Simulation summary

Formula	Space group	System	Method	Remark	Result
PtNa2	Cmcm, no. 63	Co_{Pt} center, under +1.5% of biaxial strain in the (10-10) plane, 1 in 8	DFT-PBE	doubtful	lattice constant b 8.580 angstrom
ZnHg2Te3	C2, no. 5	-	DFT-PBE	doubtful	lattice constant b 4.869 angstrom
ordered GaAs0.8Sb0.2	Cm, no. 8	-	DFT-PBEsol	doubtful	lattice constant b 4.072 angstrom
WCSe	Pmn21	-	PBE+D3(BJ)	doubtful	lattice constant b 6.330 angstrom
lithium hydrosulfide	Pmc21, no. 26	Sb_{S} center (site 1 of 2), 1 in 8	DFT-r2SCAN	-	lattice constant b 4.158 angstrom; c lattice constant 7.896 angstrom; avg. dopant–NN distance 1.710 angstrom; volume change per atom 6.524 %